Calculated properties

HSE06 run on Cu2InLaO4 (P-3m1, no. 164), (0001) in-plane biaxial strain of +3% finished: lowest optical phonon at the zone centre (negative if imaginary) = 31.85 cm⁻¹
MACE-MPA-0 (machine-learned potential) run on Ti3In (I4/mmm), +2% uniaxial strain along [001] finished: lowest optical phonon at the zone centre (negative if imaginary) = 120.0 cm⁻¹
PBEsol run on Cd4HgS4Se (R3m) finished: lowest optical phonon at the zone centre (negative if imaginary) = 20.35 cm⁻¹, mean lattice thermal conductivity at 300 K = 2.280 W/(m K), lattice thermal conductivity across the c axis at 300 K = 2.927 W/(m K), mean lattice thermal conductivity at 300 K with a single isotope of each element = 2.339 W/(m K)
HSE06 run on PdNiGe (P4/nmm) finished: lowest optical phonon at the zone centre (negative if imaginary) = 105.1 cm⁻¹